Within PBE0-D4//rev-vdW-DF2, gaseous Ga2(C5H10N)2(Me)4 in the saturated vapor over solid Ga2(C5H10N)2(Me)4 (C5H10N has SMILES [NH-]C1CCCC1) (molecular crystal, space group P21, hypothetical packing copied from the Al analogue) (remark: the same calculation in rev-vdW-DF2 missed its lab check on differences between like compounds; melting and decomposition are ignored; this method overstates metal-organics' vapor pressures, on average over tenfold) is found to have a mole fraction at the temperature giving a vapor pressure of 1 Torr of 1. Within rev-vdW-DF2, gaseous MgC12H20N2 in the saturated vapor over solid Mg2(C8H11N2)2(tBu)2 (C8H11N2 has SMILES CC(C)N=Cc1ccc[n-]1) (molecular crystal, space group P-1, Z = 1 in the primitive cell) (remark: this method missed its lab check on differences between like compounds; melting and decomposition are ignored; this method overstates metal-organics' vapor pressures, on average over tenfold; this functional's sublimation energies depend on the pseudopotentials) is found to have a mole fraction at the temperature giving a vapor pressure of 1 Torr of 0.91. gaseous ZrC10H27N3Si in the saturated vapor over solid Zr2(C6H15NSi)2(NMe2)4 (C6H15NSi has SMILES CC(C)(C)[Si](C)(C)[N-2]) (2 formula units per primitive cell of the P21/c molecular crystal) was studied in r2SCAN+rVV10//rev-vdW-DF2 (remark: the same calculation in rev-vdW-DF2 missed its lab check on differences between like compounds; melting and decomposition are ignored), where its mole fraction at the temperature giving a vapor pressure of 1 Torr equals 2.2e-21.